At the r²SCAN level, weberite Sr<sub>2</sub>Sb<sub>2</sub>O<sub>7</sub> (at T = 600 K) shows a median free path (heat carriers) of 11 nm, a median speed (heat carriers) of 3.2 km/s and a median lifetime (heat carriers) of 3.5 ps. At the r2SCAN+rVV10 and r2SCAN level, BaBS3 in P1 shows a largest shear thickness coupling k2 of 5.6 %, a largest clamped film e31f of 0.47 C/m² and a largest harvesting figure of 2.7 GPa. At the r²SCAN level, berlinite (AlPO4) in P3121 shows a largest longitudinal e of 0.16 C/m², a largest longitudinal d of 3.1 pC/N, a largest shear d of 6.3 pC/N, a size of hydrostatic d of 0.0 pC/N, a largest longitudinal g of 76.7 mV m/N and a largest thickness coupling k2 of 1.0 %. At the r²SCAN level, tetragonal BeZnGe<sub>2</sub>As<sub>4</sub> in I-4 shows a highest phonon frequency of 512 cm-1, a highest longitudinal phonon frequency at gamma of 512 cm-1, a mean phonon frequency of 218 cm-1, a Debye temperature of the mean phonon frequency of 418 K, a widest phonon gap of 190 cm-1 and a zero point energy of 40.5 meV/atom.